double perovskite Sr2YTaO6 by r2SCAN with HSE06's edges → electron Schottky barrier height Φ_Bn at the interface with Al(001) from r2SCAN with HSE06 band edges 1.14 eV, Φ_Bp at the Al(001) contact (r2SCAN, HSE06 band edges) 4.36 eV